compound	symmetry	functional	result
Mg3Co2Fe2O8	C2/m	r2SCAN+U	magnetic moment per atom 0.00 μB per atom
Co5Pt13Sn2	P4/mmm	PBE	ΔEf -0.16 eV atom⁻¹
Cs1 F7 Sb2	C2/c	HSE06	theoretical VBM–CBM gap 5.65 eV
YMgSi	I4/mmm	r²SCAN	ΔEf -0.62 eV atom⁻¹